Simulation summary

Calculations on a 2D form of monoclinic Zr2NbSe6 (C2/m, #12) (1L) with r2SCAN+D3(BJ) yield a mean distance to the nearest neighbour of 2.644 Å, a height between the outermost atoms of 3.224 Å, a lattice constant a of 3.682 Å and a lattice constant b of 19.19 Å.